rev-vdW-DF2 gives Pt(acac) adsorbed on Si-terminated PtSi(011) (axes b < a < c) (acac: acetylacetonate) a shortest bond from adsorbate Pt to surface Si of 2.31 Å, a shortest bond from adsorbate Pt to surface Pt of 2.73 Å, a shortest bond from adsorbate O to surface Si of 1.69 Å, a longest Pt-C bond length within the adsorbate of 2.25 Å, a longest C-C bond length within the adsorbate of 1.51 Å and a longest C-O bond length within the adsorbate of 1.41 Å.